DFT results

Within DFT-r2SCAN, Y₂AgIn₂ intermetallic (space group C2/m) is found to have a shear modulus of 34.8 GPa, a Young's modulus of 89.2 GPa, a Poisson ratio of 0.28, a density of 6.70 g/cm³, a hydrostatic bulk modulus of 68.1 GPa and a universal anisotropy index of 0.13.
Within DFT-r2SCAN, the magnesium palladium phosphide Mg₂Pd₃P (space group R-3m) is found to have a nearest neighbours (Pd–P) of 2.43 Å and a nearest neighbours (Mg–Pd) of 2.77 Å.
the barium tin oxide Ba₄Sn₂O (space group P2₁/m) was studied in DFT-r2SCAN, where its electrons per atom (filled shells, O 2p) equals 5.2 and its band centre from the Fermi level (filled shells, O 2p) equals -4.00 eV.
TiTaBi intermetallic (space group P4/nmm) was studied in r2SCAN+rVV10, where its permittivity at 633 nm (ε1) equals 0.71 and its permittivity at 633 nm (ε2) equals 12.
V₅B₂S (space group I4/mcm) was studied in DFT-r2SCAN, where its interband ε2 (0.5 eV) equals 68, its interband ε2 (0.75 eV) equals 48, its interband ε2 (1 eV) equals 37, its interband ε2 (1.25 eV) equals 32, its interband ε2 (1.5 eV) equals 27 and its interband ε2 (2 eV) equals 24.
the cesium strontium lead bromide Cs₂SrPbBr₆ (space group P4/mmm) was studied in r2SCAN+rVV10, where its band centre from the valence band top (filled shells, Br 4p) equals -2.18 eV.
Within r2SCAN+rVV10, C₁₂H₁₉NO₄ (space group P2₁) is found to have a bulk over shear modulus of 2.54, a longitudinal sound speed of 4.32 km/s, a transverse sound speed of 2.20 km/s, a mean sound speed of 2.46 km/s, a Debye temperature of 364 K and a minimum lattice thermal conductivity of 1.2 W/(m K).
Ag₂Zn₃Al₃ intermetallic (space group R32) was studied in DFT-r2SCAN, where its elastic constant (C11) equals 162 GPa, its elastic constant (C12) equals 57.5 GPa, its elastic constant (C13) equals 64.4 GPa, its elastic constant (C33) equals 156 GPa, its elastic constant (C44) equals 59.4 GPa and its elastic constant (C14) equals 10.9 GPa.